At the binary-encounter-Bethe (BEB) theory on Hartree-Fock orbitals with an ωB97M-V threshold level, gaseous IrCl2Br (name: bromodichloroiridium) (remark: not checked against measurements; Hartree-Fock's electronic state may differ from DFT's) shows a kiz (Maxwellian, Te = 2 eV) of 2.5e-16 m³/s, a kiz (Maxwellian, Te = 3 eV) of 2.4e-15 m³/s, a kiz (Maxwellian, Te = 5 eV) of 1.8e-14 m³/s and a kiz (Maxwellian, Te = 10 eV) of 9.7e-14 m³/s. According to r²SCAN with semicore states, a Ga atom (bonded to 5 O at 1.89 to 2.12 Å) in amorphous Ga-Zn oxide (Ga:Zn = 1:2) (defect-free, quenched sample 1) (remark: such values missed their lab check; a learned potential made the glass) has a C_Q(⁷¹Ga) of -25.3 MHz. At the optB86b-vdW level, an antiparallel bilayer of GaS on H-MoTe2 midway between AbA BaaB and AbA CbbC stacking (stacking listed bottom to top, anions in uppercase, layers strained to a common in-plane lattice constant) (remark: not checked against measurements) shows a change in electrostatic potential from the bottom vacuum to the top vacuum of 6.1 mV. According to detailed balance with unit sticking on rev-vdW-DF2, CH2NH adsorbed on the (100) facet of RuAl with Al as the terminating layer (remark: this method missed its lab check on binding energies) has a log10 k_des(200 °C) in s⁻¹ of -0.4, a log10 k_des(300 °C) in s⁻¹ of 2.7 and a log10 k_des(400 °C) in s⁻¹ of 4.9. According to RPBE//rev-vdW-DF2, CH3CH2OH* dissociation to CH3CHOH* + H* on CO/Rh(111) with 9.9 CO species/nm² (cell cross-section 1.01 nm^2) (remark: includes a transfer of charge that depends on the cell, and is probably overstated; the barrier may be too high, as the path starts above the reactants' lowest state; the barrier may be too low, as DFT didn't follow the whole path) has a reverse barrier height, Eb,rev, from products at infinite separation on the surface of 1.12 eV. According to DFT (LDA), TiO2:Dy (rutile, 2 Dy_Ti + 1 V_O in 16 f.u.) (most stable configuration found, fully relaxed cell, P1 symmetry, parent rutile axes a ≤ b, monodomain response at 0 K and fixed strain) (remark: the same calculation in r2SCAN+rVV10 missed its lab check; the rutile cell is partly reconstructed; the rutile cell can't hold a distortion that may lower it; the cell is polar, so this may be a frozen ferroelectric's response; undoped rutile TiO2 comes out much too soft) has a mean static dielectric constant ε0 of 96.0, a static dielectric constant along a of 64.1, a total (electronic + ionic) dielectric constant along b of 56.9 and an εc(0) of 167. According to ωB97M-V/SMD//B3LYP-D4, the fourth transition state in the aqueous cleavage of the Si-N bond of SiF3-N(SiH3)2 (a cluster model of silicon nitride) by water (helped by H2SO4) (3 further explicit waters, etchant at 1 mol/L, its parts already together, associative path; at this point: Si-O breaks and 2 H transfers) has a Si–N(leaving group) Wiberg bond index of 0.54, a central Si atomic charge (IAO) of 1.99 e and a q_IAO(leaving N) of -1.09 e. At the HSE06 ΔSCF on r²SCAN+rVV10 geometries level, a Ga atom (bonded to 3 C, and to O of the surface) of intact adsorbed GaMe3 on α-cristobalite SiO2(101) slab with single (Q3) silanols at a coverage of 4.9 nm⁻² (surface concentration Γ = 0.61 nm⁻²) (remark: its lab check passed, but had no case like this; its calibration, in a metal, may not carry over) shows a BE(Ga 2p3/2) relative to E_vac of the surface prior to adsorption (single-line experimental calibration) of 1121.95 eV. At the ωB97M-V//ωB97X-D3(BJ) level, gaseous GaMe3(NH3) (name: amminetrimethylgallium) shows an energy change on structural relaxation of the cation after vertical ionization of -1.03 eV. According to RPBE//rev-vdW-DF2, the reaction CCH2CH2C* → CCH2CHC* + H* on Ir(111) has an activation energy from the adsorbed reactant of 1.15 eV. According to RPBE//r²SCAN+rVV10, the reaction Zr(NH3)2* + 4 F* → ZrF4(NH3)2(g) at the added Zr atom (originally bonded to 6 F) on β-ZrF4(100) with one ZrF4 adunit (1.54 nm^2 surface supercell) (remark: not checked against measurements) has a ΔE_des of the etch product of 0.12 eV. According to DFT-r2SCAN, cubic indium phosphide InP (F-43m) (stretched along [100] with all other stress components relaxed to a constant 4 GPa hydrostatic pressure, stress and strain in excess of their hydrostatic values) has a ΔV/V0 at 1% tensile strain of 0.2 %, a ΔV/V0 at 2.5% tensile strain of 0.6 %, a ΔV/V0 at 5% tensile strain of 1.2 %, a ΔV/V0 at 7.5% tensile strain of 1.8 %, a ΔV/V0 at 10% tensile strain of 2.5 % and a ΔV/V0 at 12.5% tensile strain of 3.3 %. According to RPBE + defect scattering theory, the point defect V_Nb in tetragonal Al-Nb compound Al3Nb (I4/mmm) (Al3Ti-type structure) (remark: not checked against measurements; only the initial slope, as a whole at.% may add far less) has a direction-averaged residual resistivity per atomic percent in the dilute limit of 105 μΩ cm per at.%. At the one-shot HSE06 on r²SCAN+rVV10 orbitals and geometries level, a free-standing (100) film of 4 cation layers cut from antipolar orthorhombic (Pbca) HfO2 (indexed on a 10.0 × 5.2 × 5.0 Å cell, bare) (remark: this method missed its lab check; it may have no barrier to the lower form; only metastable; the k-mesh can miss a band edge) shows an IE from the bulk valence band edge (two-face mean) of 8.74 eV. At the r²SCAN+rVV10//rev-vdW-DF2 level, the reaction Rh(CH3NC(CH3)NCH2)* → Rh* + CH3NC(CH3)NCH2* on Al/Rh-terminated RhAl(110) (remark: this method puts whole depositions too far uphill) shows a ΔEr (each adsorbed species calculated separately) of 0.04 eV. According to r²SCAN+rVV10, C_Se point defect in suspended monolayer 1T-ZrSe2 (remark: a shallow level, mostly set by the cell's size; depends on the cell's size; one charge is never the lowest in HSE06 (negative U); such values missed their lab check) has a (−/2−) thermodynamic transition level above the valence band edge of 0.40 eV, a (−/2−) thermodynamic transition level below the conduction band edge of 0.44 eV and an ε(-1/-2) − E_vac of -5.58 eV. At the rev-vdW-DF2 level, the reaction Ta(NH2)Cl* → Ta(NH2)* + Cl* on N-terminated ε-TaN(10-11) shows a Ta–Cl distance in the transition state, breaking bond of 3.09 Å, a magnitude of the TS imaginary frequency with the slab atoms held fixed of 87 cm^-1, a net Bader charge on the adsorbate in the activated complex of 0.20 e and a zero-point energy contribution to the forward activation barrier of -0.02 eV. At the r²SCAN+rVV10 level, the reaction Si-H + NH3 → Si-NH2 + H2 of one molecule with one Si-H bond in a-SiCN:H (21 at.% H, Si46N32C26H28) (local environment of one typical 1.48 Å bond: 1 H, 1 N and 2 C around the attacked Si, 1 Si on the leaving H) (remark: not checked against measurements; the glass is a bond-switching model; this glass's gap and easiest reactions may be those of defects) shows a ΔE(free molecule + empty glass → pre-reaction complex) of -0.41 eV. According to HSE06 ΔSCF on r²SCAN+rVV10 geometries, an F atom (in HF, which has no bond to the surface; bonded to H; donating an H bond to O) of reacted F2 (split into HF (with H from the slab, with no bond to the surface) and F (on N)) on β-Si3N4(0001) surface with 6.0 OH and 6.0 NH groups per nm² (surface concentration Γ = 0.67 nm⁻²) (remark: its lab check passed, but had no case like this; the surface is metastable, as it has a lower form; other products may be lower) has a BE(F 1s) relative to E_vac of the surface prior to adsorption (single-line experimental calibration) of 691.67 eV. According to ωB97M-V//ωB97X-D3(BJ), the gas-phase dissociative ionization e⁻ + Cu(OtBu) → Cu + OtBu⁺ (rearranged) + 2 e⁻ (remark: not checked against measurements) has a thermochemical threshold at 0 K of 8.47 eV. At the transition-state theory with Eckart tunneling on CCSD(T)//ωB97X-D3(BJ) level, the abstraction reaction Si(CH3)4 + OH → Si(CH2)(CH3)3 + H2O in the gas phase (remark: this method's rates of abstraction were about tenfold off measurements) shows a log₁₀ of the rate coefficient in cm³ molecule⁻¹ s⁻¹ at 100 °C in the high-pressure limit of -12.8, a log₁₀ of the rate coefficient in cm³ molecule⁻¹ s⁻¹ at 200 °C in the high-pressure limit of -12.6, a log₁₀ of the rate coefficient in cm³ molecule⁻¹ s⁻¹ at 300 °C in the high-pressure limit of -12.5 and a log₁₀ of the rate coefficient in cm³ molecule⁻¹ s⁻¹ at 400 °C in the high-pressure limit of -12.3. At the PBEsol + transition-state theory with r²SCAN vibrations level, the Si adatom on the Lu-terminated (010) surface of CrB-type LuSi (ideal surface with the energetically preferred termination) (remark: the same calculation in r2SCAN missed its lab check on pure metals' adatoms; this ideal face wouldn't be stable in equilibrium) shows a lg D_defect (D in cm²/s, 300 °C, along [001]) of -12.1. At the DFT-r2SCAN level, the C_i–O_i pair in 4H-SiC (4H polytype, charge +2, Cs symmetry, atom: the defect's O, with 1 C and 2 Si as neighbours) (remark: further local modes may be missing) shows an on-site IFC along the stiffest principal axis (rest of the lattice fixed) of 54.4 eV/Å², an on-site force constant along the intermediate principal axis (all other atoms fixed) of 26.5 eV/Å² and an on-site IFC (softest axis, other atoms fixed) of 5.56 eV/Å². At the r²SCAN+rVV10 level, a single CH4 molecule on suspended graphene with one H-terminated nanopore (ten atoms of two adjacent rings missing, one H on each of 8 rim atoms) (saddle-point configuration for penetration) (remark: within the noise) shows a guest harmonic frequency ω (13th highest mode, fixed sheet) of 92 cm^-1 and a harmonic wavenumber of the guest with the sheet held still (14th highest mode, negative if imaginary) of -27 cm-1.